Computed values

[r2SCAN + T-matrix and Boltzmann transport] diamond (carbon), F_C center, [defect] = 1×10²⁰ cm⁻³, q = +1, ignoring scattering from mobile carriers (remark: this method missed its lab check on dopants that give free carriers): mean phonon-defect scattering rate τ⁻¹ at 4 THz from the force-constant perturbation V_K alone = 0.60 ns⁻¹, mean phonon-defect scattering rate τ⁻¹ at 6 THz from the force-constant perturbation V_K alone = 4.1 ns⁻¹, mean phonon-defect scattering rate τ⁻¹ at 8 THz from the force-constant perturbation V_K alone = 24 ns⁻¹, mean phonon-defect scattering rate τ⁻¹ at 12 THz from the force-constant perturbation V_K alone = 260 ns⁻¹, mean phonon-defect scattering rate τ⁻¹ at 16 THz from the force-constant perturbation V_K alone = 110 ns⁻¹, mean phonon-defect scattering rate τ⁻¹ at 24 THz from the force-constant perturbation V_K alone = 110 ns⁻¹
[r2SCAN+rVV10] β-Si3N4(0001) surface bearing 6.0 OH and 6.0 NH per nm², with adsorbed H2O, not dissociated, surface concentration 0.67E14 cm-2 (remark: the surface is metastable, as it has a lower form): E_def(surface) = 0.32 eV, adsorbate strain energy (distortion/interaction analysis) = 0.02 eV, adsorbate-surface interaction energy E_int at the adsorbed geometry = -0.97 eV, dispersion component of the adsorption energy from the nonlocal correlation functional = -0.09 eV, ΔZPE of adsorption = 0.11 eV, highest adsorbate harmonic frequency = 3849 cm-1
[scalar-relativistic r2SCAN] neon–zirconium neutral-atom pair in isolation, interaction energy as a fraction of the bare internuclear repulsion, lowest state identified (remark: not checked against measurements; r2SCAN's free Zr atom has a configuration that isn't the lowest in CCSD(T)): screening function Φ(R = 1.4 Å) = 0.00320, screening function Φ(R = 1.5 Å) = 0.00228, screening function Φ(R = 1.6 Å) = 0.00161, screening function Φ(R = 1.8 Å) = 0.000779, screening function Φ(R = 2 Å) = 0.000379, screening function Φ(R = 2.2 Å) = 0.000173
[HSE06 ΔSCF on r2SCAN geometries] diamond cubic silicon, Na_i-Zn_Si pair, charge -1, atom: Zn with 4 Si at 2.28 to 2.45 Å and 1 Na at 2.46 Å, part of the defect (remark: such values missed their lab check, which had only other elements; one k-point can split like atoms by about 0.3 eV): Zn 2p BE shift referenced to the zinc-on-silicon defect with charge -2 = 0.53 eV
[PBEsol + Kubo-Greenwood] NbSi2 in P6222, randomly placed Nb atoms on Si sites, 12.2 per 100 lattice sites, or 18% of the Si sites, atoms at rest, averaged over directions (remark: not checked against measurements): residual electrical resistivity = 193 μΩ cm, ρ_res/c (c = defect concentration) = 16 μΩ cm per % of sites
[ωB97M-V//ωB97X-D3(BJ)] gas-phase dissociative electron attachment e⁻ + Si(iPr)Cl2 → Si(iPr)Cl⁻ + Cl (remark: not checked against measurements): thermochemical threshold at 0 K = 2.48 eV
[ωB97M-V//ωB97X-D3(BJ)] gaseous SiBr(NMe2)3, name: bromotris(dimethylamino)silane (remark: not checked against measurements; the ion is at best metastable): VDE (anion) = 1.77 eV
[HSE06-D3//r2SCAN+rVV10] Si(OEt)4 adsorbed on bare rutile TiO2(110), coverage 0.87 per nm², reacted: split into SiC6H15O3 (on O and Ti) and C2H5O (on Ti), 1 Si-O bond opened (remark: not checked against measurements; depends on the slab's thickness; other products may be lower): energy of reactive adsorption from the gas phase, negative for exothermic adsorption = -3.09 eV
[DFT-PBEsol] beta-Ga2O3 (311) twin GB (remark: not checked against measurements; a lower structure may exist): γ_GB = 1.285 J/m^2
[RPBE-D3//r2SCAN+rVV10] AlMe3 adsorbed on α-cristobalite SiO2(101) with 4.9 OCH3 per nm², not dissociated, surface concentration 0.61E14 cm-2 (remark: not checked against measurements; counts from the monomer, though the vapour can be largely dimers; at best metastable, as a reacted form is lower in r2SCAN+rVV10): adsorption energy, negative when adsorption is favourable = -0.78 eV
[r2SCAN on HSE06 geometries] sapphire (alumina), Fe_Al center, q = +2, S = 3/2, approximately C3 symmetry: combined contribution of all aluminum atoms to the net spin magnetisation = 0.03 electrons, combined contribution of all iron atoms to the net spin magnetisation = 2.50 electrons, combined contribution of all oxygen atoms to the net spin magnetisation = 0.47 electrons
[rev-vdW-DF2] CH4 on C-precovered Mo(321) (5.4 C/nm²), in-plane cell area 1.11 nm² (remark: this method missed its lab check on clean surfaces; the surface itself rearranges; the layer rearranges into a lower form than its reference; the layer has a lower arrangement that the search missed): surface binding energy of the adsorbate, E_b (negative if bound) = -0.43 eV
[PBE0-D3(BJ)] gas-phase reaction W(CO)5(OH2) → W(CO)4(OH2) + CO (remark: this method missed its lab check): enthalpy of bond dissociation at 298 K = 171.1 kJ mol⁻¹, reaction entropy at 298 K and 1 bar = 143 J/(mol K)
[LC-ωPBE-D3(BJ)/SMD//B3LYP-D4] the aqueous cleavage of the Ge-O bond of GeCl(OH)2-OGeH3 (a cluster model of GeO2) by OH⁻, 3 further explicit waters, etchant at 1 mol/L, associative path (remark: this method missed its lab check): relative Gibbs energy of the post-reaction complex (25 °C, separated reactants as zero) = -29.4 kJ mol⁻¹
[optB88-vdW//rev-vdW-DF2] Ta(CH3)2Cl(a) → Ta(CH3)2(a) + Cl(a) on the Al-terminated (110) face of Al3Ta (remark: this method puts whole depositions too far uphill): reaction energy with each species adsorbed separately = 0.20 eV
[RPBE] C54 titanium disilicide in Fddd, no. 70, diffusion of Ti-site vanadium via Ti vacancies, path: the lowest for long-range travel along one line (remark: a rival form or path lies close; not checked against measurements): migration volume (positive if pressure raises the barrier) = 11.5 Å3, biaxial strain sensitivity of the activation energy for migration, (001) plane, tension positive = -158 meV/%, slope of the hopping barrier versus tensile strain for uniaxial loading along [100] = -69 meV/%
[rev-vdW-DF2] surface reaction CH3CH(CH3)NCHCHNC(CH2)CH3_ads → CH3CH(CH3)NCHCHNC(CH)CH3_ads + H_ads on CoAl(110), Al/Co termination (remark: this method missed its lab check; the program warned about an electronic state): forward activation barrier from the adsorbed reactant = 0.25 eV, E_a,app (from the gas-phase reactant) = -3.70 eV
[optB88-vdW//rev-vdW-DF2] NO on Si-terminated t-MoSi2(112), in-plane cell area 1.24 nm² (remark: not checked against measurements; the surface itself rearranges; at best metastable in rev-vdW-DF2; lies above a mixture of thinner and denser layers in rev-vdW-DF2): average adsorption energy per adsorbate at a coverage of 8.1 nm⁻² (negative if bound) = -2.54 eV
[r2SCAN+rVV10 on rev-vdW-DF2 geometries] pristine TiN(100), ordered monolayer of the amine C8H19N (R-NH2 → RNH2*, R = octyl), 3.74 molecules/nm², 1 per cell (remark: this kind of calculation missed its lab check; such changes were mostly too negative): work function change upon coating = -1.59 eV
[harmonic transition-state theory on optB88-vdW//rev-vdW-DF2] CH3C(CH)CHC(C)CH2* → CH3C(C)CHC(C)CH2* + H* on Ru(10-15) (remark: the same calculation in rev-vdW-DF2 missed its lab check on barriers): log10(k_1/s⁻¹), forward step, T = 200 °C = 7.5, log10(k_1/s⁻¹), forward step, T = 300 °C = 8.5, log10(k_1/s⁻¹), forward step, T = 400 °C = 9.2, log10 of the reverse rate coefficient in s⁻¹ per surface site at 300 °C, for unit coverages of the reacting species = -0.3
[DFT (r2SCAN)] Be-Si co-doped wurtzite AlN with 4.17% Be and 4.17% Si on the cation sites, 0 GPa, Al44Be2Si2N48 quasirandom supercell, single configuration, one polar domain (remark: the same calculation in r2SCAN+rVV10 missed its lab check): d33 piezoelectric coefficient = 4.7 pm/V, d31 piezoelectric coefficient = -1.9 pm/V, d15 piezoelectric coefficient = -2.1 pm/V, effective d33,f of a film clamped by its substrate, along c = 3.67 pm/V
[RPBE on r2SCAN geometries] titanium trialuminide in I4/mmm, no. 139, V_Al[0] center (remark: not checked against measurements): E_form vs. elemental bulk Al = 2.28 eV
[PBEsol on rescaled r2SCAN geometries] tungsten in Im-3m, no. 229, free-standing (111) slab, 3.02 nm thick,, 33 monolayers: Fermi-level DOS per atom = 0.443 states/(eV atom)
[transition-state theory on r2SCAN-D4//PBE0-D3(BJ)] gas-phase reaction Ti(OtBu)4 + NH3 → Ti(NH2)(OtBu)3 + tBuOH (remark: not checked against measurements; the saddle lies below the separated products; the barrier from the reactants' complex may be much higher): log10 of the reaction frequency per molecule (s⁻¹) in 100 Pa of co-reactant at 200 °C = -5.5, log10 of the reaction frequency per molecule (s⁻¹) in 100 Pa of co-reactant at 300 °C = -4.2, log10 of the reaction frequency per molecule (s⁻¹) in 100 Pa of co-reactant at 400 °C = -3.3